Computed values

Lu8Te [P-62m, No. 189]; LAK; near-Fermi-level density of states (DOS, window half-width ≈ 0.4 eV) 0.799 states/eV per atom
Pd3Cu3In2 [Pmm2, No. 25]; r²SCAN; near-Fermi-level density of states (DOS, window half-width ≈ 0.4 eV) 0.316 states/eV per atom
Pd2Si [I4/mmm, No. 139], at a (001) biaxial strain of +1.5%; GGA-PBEsol; near-Fermi-level density of states (DOS, window half-width ≈ 0.4 eV) 0.419 states/eV per atom
Al2Rh [P4/mmm, No. 123], neutral Rh_i, 24-atom supercell; PW91; near-Fermi-level density of states (DOS, window half-width ≈ 0.4 eV) 0.342 states/eV per atom
orthorhombic NiGe [Pnma, No. 62], (010) slab, 3.5 Å thick layer; PBE+rVV10L; near-Fermi-level density of states (DOS, window half-width ≈ 0.4 eV) 0.650 states/eV per atom
BaPbNb2O6 [P4/mmm, No. 123]; GGA-PBE; near-Fermi-level density of states (DOS, window half-width ≈ 0.4 eV) 0.297 states/eV per atom
Si5C [I-4m2, No. 119], Co_Si (site 2 of 3), substitution level 1/45; GGA-PBEsol; near-Fermi-level density of states (DOS, window half-width ≈ 0.4 eV) 0.158 states/eV per atom
ordered GaAs0.25Sb0.75 [R3m, No. 160], Si_Ga (site 3 of 4), 25% Si substitution; LDA; near-Fermi-level density of states (DOS, window half-width ≈ 0.4 eV) 0.248 states/eV per atom
SnSiTe, Ge substituting for Si in a sheet, 5.56% Ge; r²SCAN (remark: doubtful); near-Fermi-level density of states (DOS, window half-width ≈ 0.4 eV) 0.352 states/eV per atom
ordered Ta0.5Nb0.5Al3 [C2/m, No. 12]; r²SCAN; near-Fermi-level density of states (DOS, window half-width ≈ 0.4 eV) 0.140 states/eV per atom
SrHg2Si2 [Imm2], Al substituting for Si (5-fold site), under -1.2% of biaxial strain in the (001) plane (on the ordered crystal's own axes), 25% Al; GGA-PBEsol; near-Fermi-level density of states (DOS, window half-width ≈ 0.4 eV) 0.313 states/eV per atom
ordered Sn0.5Ge0.5 [F-43m, No. 216]; r²SCAN; near-Fermi-level density of states (DOS, window half-width ≈ 0.4 eV) 0.034 states/eV per atom
ordered MoSi0.5Ge1.5 [Pmc2_1, No. 26]; optB86b-vdW; near-Fermi-level density of states (DOS, window half-width ≈ 0.4 eV) 0.131 states/eV per atom
BaPtSi3 [I4mm, No. 107]; GGA-PBE; near-Fermi-level density of states (DOS, window half-width ≈ 0.4 eV) 0.305 states/eV per atom
ZrTi5N6 [C2/m, No. 12], neutral Zr_Ti (site 1 of 3), 24-atom supercell; GGA-PBE; near-Fermi-level density of states (DOS, window half-width ≈ 0.4 eV) 0.402 states/eV per atom
TaMoSe2Te2 [P-6m2, No. 187]; LDA (remark: doubtful); near-Fermi-level density of states (DOS, window half-width ≈ 0.4 eV) 0.518 states/eV per atom
Hf2ZrN2 [R-3m, No. 166], Ti_Zr, 25% Ti substitution; WC; near-Fermi-level density of states (DOS, window half-width ≈ 0.4 eV) 0.451 states/eV per atom
InBAl2Sb4 [Pmm2, No. 25]; LDA; near-Fermi-level density of states (DOS, window half-width ≈ 0.4 eV) 0.059 states/eV per atom
PtPdSi2 [P2_1/m, No. 11], -3% biaxial strain in the (010) plane, indexed on the ordered cell; GGA-PBE; near-Fermi-level density of states (DOS, window half-width ≈ 0.4 eV) 0.233 states/eV per atom
TiNb2Al9 [C2/m]; AM05; near-Fermi-level density of states (DOS, window half-width ≈ 0.4 eV) 0.270 states/eV per atom
Ge2SbGaTe5 [P3m1, No. 156], In_Ge (site 1 of 2), 25% In substitution; GGA-PBEsol; near-Fermi-level density of states (DOS, window half-width ≈ 0.4 eV) 0.316 states/eV per atom
AuCu3-type YSn3 [Pm-3m, No. 221]; GGA-PBE; near-Fermi-level density of states (DOS, window half-width ≈ 0.4 eV) 0.495 states/eV per atom
MnCoSb6 [C2/m, No. 12], neutral V_Mn, 32-atom supercell; GGA-PBEsol; near-Fermi-level density of states (DOS, window half-width ≈ 0.4 eV) 0.491 states/eV per atom; spin polarisation near the Fermi level -42.53 %; total magnetization of the cell 5.972 μB; maximum local spin moment 2.225 μB
NiSb3 [Im-3], Fe substituting for Ni, 12.5% Fe; AM05 (remark: doubtful); near-Fermi-level density of states (DOS, window half-width ≈ 0.4 eV) 0.448 states/eV per atom